## a-Al42.86N14.29O42.86, interstitial copper (Cu_i), ⟨…⟩ over sites
hybrid DFT (HSE06) results
remark: this method missed its lab check in oxides; a learned potential made the glass; only 1 of 6 sites gave a value
vertical transition level (+2 → +3) relative to the valence band maximum: -1.16 eV
vertical charge transition level below the CBM, charge +2 to +3: 5.93 eV
vertical transition level (+1 → 0) relative to the valence band maximum: 4.25 eV
vertical charge transition level below the CBM, charge +1 to 0: -0.28 eV

## a-La18.18Si18.18O63.64, interstitial copper (Cu_i), ⟨…⟩ over sites
hybrid DFT (HSE06) results
remark: this method missed its lab check; a learned potential made the glass; only 1 of 6 sites gave a value
vertical transition level (+3 → +2) relative to the valence band maximum: 1.53 eV
vertical charge transition level below the CBM, charge +3 to +2: 4.37 eV
vertical transition level (+2 → +3) relative to the valence band maximum: -1.03 eV
vertical charge transition level below the CBM, charge +2 to +3: 6.92 eV

## a-Si42.86N57.14, missing nitrogen atom (V_N), ⟨…⟩ over sites
hybrid DFT (HSE06) results
remark: this method missed its lab check in oxides; a learned potential made the glass; only 3 of 12 sites gave a value
vertical transition level (+2 → +3) relative to the valence band maximum: -0.79 eV
vertical charge transition level below the CBM, charge +2 to +3: 4.95 eV

## a-W25O75, interstitial hydrogen (H_i), ⟨…⟩ over sites
hybrid DFT (HSE06) results
remark: this method missed its lab check; a learned potential made the glass; only 1 of 6 sites gave a value
vertical transition level (0 → +1) relative to the valence band maximum: 2.09 eV
vertical charge transition level below the CBM, charge 0 to +1: 1.68 eV